DFT results

We ran r2SCAN on Zr4CoPd in #123 (cell parameters taken from Ti4CoPd) (remark: doubtful: the cells may be in different spin or electronic states, so their differences needn't come from the stated change) and found that its density of states within about 0.2 eV of the Fermi level is 0.733 states/eV per atom.
We ran PBEsol on MgBe7S5Se3 in #156 and found that its electron effective mass is 0.51 electron masses.
When WZr4TiN6 in #99 is calculated with r2SCAN, the volume is 11 Å³ per atom.
When ZrO2 in P42/nmc (-2% uniaxial strain along [001]) is calculated with HSE06, the calculated smallest direct gap is 5.644 eV. When ZrO2 (tetragonal, P42/nmc) is measured, the smallest direct gap is 5.87 eV (film, nanostructure, 5 nm layers in Al2O3 nanolaminate, Al2O3 absorption subtracted, optical transmission and reflection).
We ran PBEsol on V4W in R-3m and found that its volume is 13 Å³ per atom.
When ZrTa3Si3GeTe4 in #8 is calculated with HSE12s (remark: doubtful: it includes the strain energy of another functional's geometry), the energy of mixing from ZrTa3Si4Te4 and ZrTa3Ge4Te4 in the I4mm structure is 1.658 meV/atom.
We ran r2SCAN on KNaCdSe2 in #119 and found that its electron effective mass is 0.21 electron masses.
We ran HSE06 on Pt2Te2SeS in #6 and found that its density of states within about 0.2 eV of the Fermi level is 0.136 states/eV per atom.
When InGaP2 in #12 is calculated with PBEsol, the lattice constant a is 6.407 Å, the lattice constant b is 3.716 Å, the lattice constant c is 6.528 Å, the density is 5.574 g/cm³, the mean distance to the nearest neighbour is 2.594 Å and the mean distance from Ga to its 6 nearest neighbours is 2.558 Å.
We ran MACE-MPA-0 (machine-learned potential) on NaBVO4 in #82 and found that its volume is 13 Å³ per atom.
When D019 MoCo3 in P63/mmc is calculated with OFR2, the magnetic moment is 0.3 μB per atom.
We ran HSE03+SOC on HfIr2Ga in #139 (-2.4% equibiaxial strain in (001), other strain components zero) and found that its calculated band gap is 0.0 eV.
We ran MACE-MPA-0+D3(BJ) (machine-learned potential) on Bi4SOSe2Cl4 in #8 (remark: doubtful: it relaxed to a cell whose proportions differ from the given one's by over 8%) and found that its volume is 27 Å³ per atom.
We ran LMBJ on Fr2AsOCl3F2 in #8 and found that its calculated band gap is 3.7 eV.
We ran PBEsol on MoAlB4 in #191 ([1-100] axis strained uniaxially by -0.8%) and found that its lattice constant a is 2.953 Å, its lattice constant c is 6.712 Å, its density is 5.417 g/cm³, its mean distance to the nearest neighbour is 1.933 Å, its shortest distance from B to its first shell of neighbours is 1.705 Å and its longest distance from B to its first shell of neighbours is 1.711 Å.
We ran PBEsol on ZrNbMoPd in #216 and found that its density of states within about 0.2 eV of the Fermi level is 0.802 states/eV per atom, its mean Fermi velocity is 3.699 10⁵ m/s, its shear modulus (Hill average) is 65.79 GPa, its Young's modulus (Hill average) is 177.0 GPa, its elastic constant C11 is 264.2 GPa and its elastic constant C12 is 153.7 GPa.
When AgCd2GaTe4 in #121 (+1% equibiaxial strain in (001), other strain components zero) is calculated with HSE06 (remark: without LO-TO splitting), the highest zone-center phonon is 192 cm⁻¹.
When RuRh2Zn in P4/mmm is calculated with SCAN, the volume is 13 Å³ per atom.
We ran PBEsol on chalcopyrite silver aluminium sulfide ([001] axis strained uniaxially by -2%) and found that its lowest optical phonon at the zone centre (negative if imaginary) is 32.74 cm⁻¹, its mean electronic relative permittivity is 6.151, its long-wavelength refractive index (mean over directions) is 2.480 and its birefringence (extraordinary less ordinary index) is -0.092. Measurements on unstrained AgAlS2 (chalcopyrite, I-42d) find a refractive index of 2.3.
When TiHfSb in I4/mmm is calculated with HSE03, the density of states within about 0.2 eV of the Fermi level is 0.769 states/eV per atom.
When HfRuRhGa in #216 (+4.5% equibiaxial strain in (001), other strain components zero) is calculated with r2SCAN, the density of states within about 0.2 eV of the Fermi level is 0.139 states/eV per atom, the energy relative to the unstrained cell is 84.92 meV/atom and the mean in-plane stress, positive in tension is 17.98 GPa.
We ran DSH on Lu2BiPO6 in #160 and found that its calculated band gap is 5.2 eV.
When Zr8FeNi3 in #89 is calculated with r2SCAN, the density is 7.248 g/cm³, the mean distance to the nearest neighbour is 2.702 Å, the lattice constant a is 6.391 Å, the lattice constant c is 5.394 Å, the mean distance from Ni to its 10 nearest neighbours is 2.735 Å and the mean distance from Fe to its 10 nearest neighbours is 2.703 Å.
When Ta3Nb5Au2 in Amm2 is calculated with r2SCAN, the volume is 18 Å³ per atom.
We ran r2SCAN on Ti2Co2Cu in #71 (remark: without LO-TO splitting) and found that its highest zone-center phonon is 329 cm⁻¹.
We ran PBEsol on yttrium niobate (YNbO4) in #13 ([100] axis strained uniaxially by +2.4%) and found that its energy relative to the unstrained cell is 5.051 meV/atom and its uniaxial stress, positive in tension is 5.649 GPa.
We ran r2SCAN on Ba3SiO5 in P-43m and found that its formation energy is -3.1 eV per atom.
We ran HSE06 on Sr4ZnIn in #123 ([001] axis strained uniaxially by -1.2%) and found that its volume is 40 Å³ per atom.
We ran SevenNet-l3i5 (machine-learned potential) on Hf4C3N in #221 and found that its formation energy is -1.3 eV per atom.
We ran BEEF-vdW on WMoNiAl in #216 (remark: without LO-TO splitting) and found that its highest zone-center phonon is 303 cm⁻¹.
We ran r2SCAN on BaPO3 in #225 and found that its electron effective mass is 0.32 electron masses.
When BaLaGa2Ge2 in #164 is calculated with PBEsol, the phonon-limited resistivity at 300 K is 74 μΩ cm.